Computed values

compound & symmetry & system & functional & remark & result \\
\hline
the reaction CH3Br* → CH3* + Br* on Al-terminated Al3Ti(110) & - & - & rev-vdW-DF2 & - & C-Br distance in the transition state (breaking bond) 2.44 Å; magnitude of the transition state's imaginary frequency (rigid slab) 337 cm-1; net Bader charge on the adsorbate in the transition state -0.47 e; zero-point correction to the forward barrier -0.07 eV \\
Ru(0001), with a quarter layer of O in hcp hollows (2×2) & - & Cl atom (bonded to 3 Ru of the surface; one of 2 alike) of reacted Si(nPr)Cl3 (split into C3H7ClSi (on O and Ru) and 2 × Cl (on Ru)), coverage 0.99 per nm² & r²SCAN ΔSCF on r²SCAN+rVV10 geometries & its lab check passed, but had no case like this; other products may be lower & core-level Cl 2p3/2 binding energy (from the Fermi level, calibrated to one measured line) 198.46 eV \\
Si2Cl6 adsorbed on bare α-Al2O3(0001) & - & coverage 0.73 per nm², reacted: split into Si2Cl5 (on Al and O) and Cl (on Al), 2 Si-Cl bonds opened and 1 Si-Cl bond formed & rev-vdW-DF2//r²SCAN+rVV10 & not checked against measurements; other products may be lower & reactive adsorption energy from the gas (negative if exothermic) -3.04 eV \\
gaseous MnI(CO)4 & - & name: tetracarbonyliodomanganese & ωB97X-D3(BJ) & - & zero-point energy 0.960 eV \\
gaseous BMe2(OAc) & - & name: (acetato)dimethylborane & CCSD(T)//ωB97X-D3(BJ) & not checked against measurements; the ion is at best metastable & anion vertical detachment energy 0.96 eV \\
N(CH$_3$)$_2$ adsorbate on Mo(110) & - & - & rev-vdW-DF2 & - & net Bader charge on the adsorbate -0.52 e; work function change on adsorption (one adsorbate per 1.12 nm²) -0.59 eV; highest harmonic wavenumber of the adsorbate 2945 cm-1 \\
tungsten interstitial in amorphous Ru$_{37}$Ta$_{37}$N$_{26}$ & - & inserted into the largest voids, then relaxed, average over sites & r2SCAN & a learned potential made the glass & Bader charge of W (at the easiest hop's saddle) 1.02 e; Bader volume of W (at the easiest hop's saddle) 15.0 Å³; magnetic moment of W (at the easiest hop's saddle) 0.0 μB; distance from W to its nearest atom (at the easiest hop's saddle) 2.09 Å \\
oxygen vacancy containing a single hydrogen atom, low-density amorphous InGaZnO$_4$, 4.75 g/cc & - & site average & HSE06 (relaxed in HSE06) & a learned potential made the glass; not checked against measurements; the RPA puts such levels lower in energy; some of its traps are shallow in r2SCAN, and may ionise in a larger cell & transition level below conduction band (+1/-1) -0.28 eV; transition level below conduction band (+1/-1, after any downhill hop at each charge) -0.43 eV \\
Cu(hfac) adsorbed on Cu(111) & - & hfac: hexafluoroacetylacetonate & rev-vdW-DF2 & - & shortest bond from adsorbate Cu to surface Cu 2.40 Å; longest Cu-O bond length within the adsorbate 2.09 Å; longest O-C bond length within the adsorbate 1.27 Å; longest C-C bond length within the adsorbate 1.55 Å; longest C-F bond length within the adsorbate 1.36 Å \\
HI on Si-terminated NiSi$_2$(111) & - & - & detailed balance with unit sticking on r²SCAN+rVV10//rev-vdW-DF2 & the same calculation in rev-vdW-DF2 missed its lab check on binding energies; some starts fell apart, so it may be short-lived & log10 of the desorption rate constant in s⁻¹ (200 °C) 12.1; log10 of the desorption rate constant in s⁻¹ (300 °C) 12.4; log10 of the desorption rate constant in s⁻¹ (400 °C) 12.7 \\
H-terminated Si(100)-(2×1) (one H per dimer atom) & - & S atom (in F2S; bonded to 2 F, and to 2 Si of the surface) of reacted SF4 (split into F2S (on Si) and 2 × F (on Si)), surface coverage 0.85 nm⁻² & r²SCAN on r²SCAN+rVV10 geometries & other products may be lower; less sure, as electrons probably drifted into a level that the hole pulls down & Bader charge of S (with the core hole, counting its charge) 0.07 e; adsorbate's gain of Bader electrons with the core hole (which overstates the charge transfer) 0.54 \\
bare monoclinic HfO2(-111) & - & C atom (bonded to O and 2 C, and to O of the surface) of intact adsorbed acetylacetone (enol), coverage 0.76 per nm² & HSE06 ΔSCF on r²SCAN+rVV10 geometries & not checked against measurements; at best metastable, as a reacted form is lower & core-level C 1s binding-energy shift (relative to C bonded to O and 2 C in gaseous Hacac, 1.25, 1.43 and 1.50 Å from its heavy neighbours) 0.51 eV \\
a-In-Ga-O (cation ratio In:Ga = 1:2) & - & O atom (of a hydroxyl; neighbours Ga at 1.87 Å (which has 5 O), In at 2.18 Å (6 O); H at 0.984 Å; 0.98 Å from the defect) at interstitial H (charge +1; as a hydroxyl; nearest metals Ga at 2.5 Å, Ga at 2.6 Å, In at 2.7 Å, Ga at 2.7 Å and In at 2.9 Å) & HSE06 ΔSCF on r²SCAN geometries & a learned potential made the glass; includes a lasting rearrangement of the glass; without the cell's charged background, about 0.2 eV higher per unit of positive charge & core-level O 1s binding-energy shift (relative to its element's mean in the defect-free film) 1.12 eV \\
zincblende Si$_{0.5}$Ge$_{0.5}$ & F$\bar{4}$3m, cubic & point defect Zr$_\text{Si}$, alloy with ordered site occupancies, energetically preferred defect structure taken separately for each charge & r2SCAN & not checked against measurements & relaxation volume (charge 0) 8.0 Å³; slope of the formation energy with tensile biaxial strain in the (001) plane (charge 0) -55 meV/%; slope of the formation energy with tensile strain under uniaxial stress along [110] (charge 0, minimum over orientations) -84 meV/%; slope of the formation energy with tensile strain under uniaxial stress along [110] (charge 0, maximum over orientations) 31 meV/% \\
the gas-phase ion-pair formation e⁻ + InEt2(hmds) → InEt2⁺ + hmds⁻ + e⁻ & - & hmds: bis(trimethylsilyl)amido & ωB97M-V//ωB97X-D3(BJ) & not checked against measurements & thermochemical threshold energy at 0 K 6.78 eV \\
slab model of the orthorhombic Pbcn ZrO$_2$ (111) surface (free-standing, 5 cation layers) & - & 2 oxygen per 48 Å² of each face exchanged for 2 fluorine apiece, indices for lattice parameters 5.0, 5.6 and 5.2 Å & one-shot HSE06 on r²SCAN+rVV10 orbitals and geometries & not checked against measurements & energy of the crystal that it was cut from relative to the bulk monoclinic (P21/c) phase 108.6 meV per cation \\